Computed values

Formula & Symmetry & System & Theory & Remark & Result \\
\hline
baddeleyite (zirconia) & - & Ga-F pair (Ga$_{\mathrm{Zr}}$–F$_{\mathrm{i}}$), charge 0, on the O site with 3 Zr at 2.05 to 2.16 Å, atom: F with 2 Zr at 2.15 to 2.19 Å, 7 O at 2.40 to 2.79 Å and 1 Ga at 2.52 Å, part of the defect & r2SCAN meta-GGA & - & ground-state partial charge on fluorine from Bader analysis -0.80 e \\
PtAl2 & Fm-3m & Zn migration by the vacancy mechanism, on Al's site, paired with a vacancy of Al & RPBE on r2SCAN geometries & not checked against measurements; activation energies built on it missed their lab check & activation energy for migration in three dimensions 0.89 eV; highest transition-state energy among the impurity hops, referenced to the ground-state impurity–vacancy complex 0.56 eV \\
indium gallium zinc oxide (ZnInGaO$_{4}$) & R3m & In-site B (BIn), q=+3, 1 unpaired electron, B off its site, ordered cell & DFT (PBEsol) & - & B–O distance for the 2 nearest O atoms among the neighbors of B and of its initial site 1.49 Å; B–O stretching force constant for the 2 nearest O atoms among the neighbors of B and of its initial site 9.3 eV/Å²; interatomic distance from B to its 3rd nearest O among the neighbours of B and of its original site 1.50 Å; radial force constant for the 3rd shortest B–O contact (counting O atoms neighbouring B or its unrelaxed site) 7.8 eV/Å²; boron–oxygen separation for the 4th closest O in the combined coordination environment of B and its unrelaxed site 1.54 Å; stretching constant k(B–O) for the 4th nearest O among atoms neighboring B or its starting site 6.7 eV/Å² \\
gas-phase dissociative ionization e⁻ + Cr(CO)4(NCMe) → Cr(CO)3(NCMe) + CO⁺ + 2 e⁻ & - & NCMe: acetonitrile & PBE0-D3(BJ)//ωB97X-D3(BJ) & not checked against measurements & thermodynamic threshold energy at 0 K 15.38 eV \\
bilayer of WSiGeN4 (N-Ge-N-W-N-Si-N from the bottom) on WSiGeN4 (N-Si-N-W-N-Ge-N from the bottom) in AbBcBbA CbBaBbC stacking & - & stacking written from the bottom layer up, anion sites capitalized & r2SCAN+rVV10 & not checked against measurements & total energy minus that of the AbBcBbA BaAcAaB stacking 38.22 meV per unit cell; d$_{int}$ (distance between the layers' facing atomic planes) 2.946 Å; interlayer C-mode frequency (rigid-layer approximation) 10.3 cm^-1; out-of-plane rigid-layer mode frequency 25.7 cm^-1 \\
AlN(10$\bar{1}$0) with F singly capping each top Al and H singly capping each top N, after replacing 2.2 N per nm² with 3 F each & - & reaction N(surface) + 3 HF(g) → 3 F(surface) + NH3(g), periodic surface cell, 0.93 nm² in area & r2SCAN+rVV10 & not checked against measurements; a rebuilt layer, which a real surface needn't reach & average reaction energy from zero to this coverage -3.10 eV; mean energy change of the reaction on going from 1.1 nm⁻² to this coverage -3.83 eV \\
bixbyite indium oxide & Ia$\bar{3}$ & N interstitial (N$_{\mathrm{i}}$), overall spin moment 1 μB when the defect charge is +4, 0 μB when it is +3, metastable arrangement when it is +3 & HISS & the same atoms are lower as another defect & configuration coordinate displacement ΔQ for the +4/+3 transition 3.31 amu^½ Å; ΔR$_{max}$ between charge states +4 and +3 0.28 Å \\
wurtzite ZnO & P63mc & Os on Zn's site, charge +1, spin 3/2, about Cs symmetry, nucleus: Zn with 4 O at 1.95 Å, 3.47 Å from the atom with the most spin, mean of 2 alike & PBEsol on HSE06 geometries & the ground state is unsure & C$_{Q}$(⁶⁷Zn) 11.5 MHz; spin-up minus spin-down electron count in the atom's Voronoi cell 0.021 electrons \\
Si$_{3}$H$_{8}$* → SiH$_{3}$SiHSiH$_{3}$* + H* elementary reaction on Si-terminated PtSi ((011) facet, axes b < a < c) with an F precoverage of 5.1 per nm² & - & slab area 1.58 × 10⁻¹⁴ cm² per cell & rev-vdW-DF2 & this method missed its lab check on clean surfaces' barriers; it binds differently on the clean surface & change in transition-state energy from the clean surface, with both energies relative to the gas 0.18 eV \\
gaseous V(vinyl)4⁺ & - & triplet, rearranged, cation of: tetravinylvanadium & ωB97X-D3(BJ) & - & zero-point energy 4.658 eV \\
aqueous cleavage of the Si-C bond of Si(OH)2F-CH2SiH3 (a cluster model of SiC or SiCO) by water (helped by ethylenediamine) & - & plus 3 explicit H2O, etchant conc. 1 M, proceeding associatively & B3LYP-D4/C-PCM & this method missed its lab check & free energy difference at 25 °C between the two points that fix the ωB97M-V barrier (upper minus lower) 116.6 kJ mol⁻¹ \\
Ru(0001) fully covered with fcc-site H & - & C atom (in a molecule with no bond to the surface; bonded to 2 H and 2 C; one of 2 alike) of intact adsorbed trimethyl(pyrrolidino)silane, surface coverage 0.99 nm⁻² & PBEsol ΔSCF on r2SCAN+rVV10 geometries & its lab check passed, but had no case like this & C 1s core-level binding energy relative to E$_{F}$ (calibrated against one experimental peak) 284.36 eV \\
clean (100) facet of the cubic polymorph of TaN (distorted structure) & - & C atom (bonded to 3 H and N; one of 4 alike) of intact adsorbed Zr(NEtMe)4, surface coverage 0.65 nm⁻² & r2SCAN ΔSCF on r2SCAN+rVV10 geometries & not checked against measurements; the thin slab distorts; the surface is metastable, as it has a lower form; the slab is probably too thin, so it may be 0.4 eV off & initial-state part of the C 1s shift (relative to C bonded to 3 H and N in gaseous Zr(NEtMe)4, a mean over 4 such atoms, after adding the adsorbate-free surface's work function) 0.89 eV \\
BN & F-43m & vanadium (V, which isn't a vacancy) on B's site, charge 0, spin 1, about Td symmetry, nucleus: B with 4 N at 1.56 Å, 3.61 Å from the atom with the most spin, mean of 6 alike & HSE06 hybrid DFT & - & ¹¹B quadrupolar coupling constant C$_{Q}$ -0.05 MHz; spin-up minus spin-down electron count in the atom's Voronoi cell 0.000 electrons \\
H/Si(110) at a coverage of one H on every top-layer Si atom & - & etch step (*Si)(*SiH)2Si(CH3) + HF(g) → (*Si)(*SiH)SiF(CH3) + *SiH2 (HF breaking the Si-Si chain bond), simulation box with 1.25 nm² in-plane area & r2SCAN+rVV10 & not checked against measurements & E$_{ads}$ = E(surface + reactant) − E(surface) − E(reactant) -0.19 eV; reaction energy ΔE$_{r}$ (product relative to isolated reactants) 0.19 eV; product energy relative to the separated reactants at the best site found 0.08 eV \\
zinc-blende GaAs & F-43m & Be on Ga's site next to a vacancy of Ga, net spin 0 μB at charge 0 and 1 μB at charge -1, in a metastable form at charge -1 & HSE06 hybrid DFT & the same atoms are lower as another defect; the spin is unsure; may be a broken-symmetry spin state; such energies were too low in their lab check & photon energy of vertical emission on electron capture at charge 0, if radiative 0.76 eV; E$_{opt}$ (vertical), hole photoionization to the valence band from charge 0 0.59 eV \\
bilayer of a-Al$_{2}$O$_{3}$ on top of a-SiO$_{2}$ & - & O atom (bonded to 1 H at 0.96 Å and 1 Si at 1.61 Å with an angle of 117°; bonded to the added H; 1.8 Å into the amorphous SiO2 from the interface) at interstitial H (charge +1; 2.3 Å into the amorphous SiO2 from the interface) in a stack & HSE06 hybrid DFT & one small model of the interface; includes a wider rearrangement of the stack & net charge on O from ground-state IAO population analysis -0.82 e \\
interstitial H in a Mo(110)/m-HfO$_{2}$(010)/Mo(110) stack & - & in HfO$_{2}$ (monoclinic), d = 3.5 Å from the outer electrode plane at interface 1, 9.4x10^13 cm^-2 & HSE06 hybrid DFT & one site in one model; the defect moves or rebonds away from this site; only its sign was checked against measurements & Δφ$_{bn}$ (positive if EWF rises) -0.10 eV \\
Tb-doped m-Hf$_{0.5}$Zr$_{0.5}$O$_{2}$ (P21/c), 18.8 cat% Tb, with 4.69% compensating O vacancies & - & fully relaxed, single Hf$_{13}$Zr$_{13}$Tb$_{6}$O$_{61}$ SQS & HSE06 hybrid DFT & - & mean strain-clamped static permittivity, electronic plus ionic 17.7; lowest principal static dielectric constant at constant strain 15.7; intermediate principal static κ at fixed strain 18.2; maximum principal value of the clamped static dielectric tensor (constant strain) 19.1 \\
amorphous In-Ga oxide (In:Ga = 1:5) & - & O atom (bonded to 1 In and 2 Ga; 3.07 Å from the defect) at an O vacancy holding one H (charge -1; as H on metal; the missing O was bonded to 1 In and 2 Ga; nearest metals In at 1.9 Å, Ga at 2.0 Å, Ga at 2.8 Å, Ga at 3.5 Å and Ga at 3.6 Å) & HSE06 on r2SCAN geometries & such values missed their lab check; a learned potential made the glass; it may ionize in a larger cell; metals trap two of the electrons, and in HSE06 such forms are almost never as stable as charge +1 & C_Q(¹⁷O) 5.13 MHz \\
GeS$_{2}$ glass & - & one CO molecule, at one cell's bottleneck, in a ring of 8 Ge and 8 S atoms, centred 2.48 Å from the nearest atom of the undisturbed glass, closest contact O to S 2.95 Å & r2SCAN+rVV10 & a learned potential made the glass & site-to-site jump distance across the barrier 3.2 Å; maximum displacement of any glass atom between the initial and final states of the hop 0.6 Å; single-jump E$_{a}$ from the less stable side (coarser settings) 0.04 eV; E$_{TS}$ − E(deeper site) for that single hop at coarser settings 0.52 eV \\
dried a-SiO$_{2}$ with strained, exposed Si atoms and 1.4 free OH groups per nm² & - & N atom (bonded to 2 C and Si, and to Si of the surface) of intact adsorbed SiH2(NEt2)2, surface coverage 0.69 nm⁻² & PBEsol ΔSCF on r2SCAN+rVV10 geometries & not checked against measurements; one small patch, and a learned potential made the glass; the surface is metastable, as it has a lower form; at best metastable, as a reacted form is lower & ΔE$_{B}$(N 1s) vs. N bonded to 2 C and Si in gas-phase SiH2(NEt2)2 2.21 eV \\
copper (Cu) & Fm$\bar{3}$m & atomic I adsorbate on the (111)-oriented surface, unreconstructed (557) vicinal, 12.4 Å wide terraces separated by A steps (close-packed, square microfacets), I in mid-terrace fcc hollows with 3 bonds to terrace Cu, I–I spacing 7.6 Å parallel to the steps & DFT (PBEsol) & - & height h above the ideal (unrelaxed) terrace 2.15 Å; shortest I-Cu interatomic distance 2.62 Å \\
non-crystalline In–Ga–Zn oxide with [In]:[Ga]:[Zn] = 2:1:3 & - & O atom (bonded to 1 In, 1 Ga and 2 Zn; 3.45 Å from the defect) at an O vacancy (charge 0; the missing O was bonded to 2 In and 1 Zn; nearest metals In at 1.7 Å, In at 2.2 Å, Zn at 2.4 Å, In at 3.0 Å and In at 3.1 Å) & r2SCAN meta-GGA & such values missed their lab check; a learned potential made the glass & C_Q(¹⁷O) 2.46 MHz; electric field gradient asymmetry parameter 0.71 \\